- BaAuSn2 (Cmcm): DFT-r2SCAN elastic constant C44 35.1 GPa, elastic constant C55 27.9 GPa, elastic constant C66 26.9 GPa